Simulation summary

We ran DFT (r2SCAN) on Y₂VCoSi₂C in Cm and found that its unscreened plasma energy of free electrons is 1.65 eV, its least unscreened plasma energy over polarisations is 1.06 eV, its lowest plasmon is 16.58 eV, its sunlight absorbed by an opaque piece is 50 %, its daylight through a 10 nm film is 27 % and its width of hyperbolic range is 0.00 eV.
We ran DFT (r2SCAN) on Ca₃RhIn₃Ge₂ in P-62m and found that its unscreened plasma energy of free electrons is 3.53 eV, its least unscreened plasma energy over polarisations is 3.44 eV, its lowest plasmon is 12.77 eV, its sunlight absorbed by an opaque piece is 48 %, its daylight through a 10 nm film is 23 % and its width of hyperbolic range is 0.00 eV.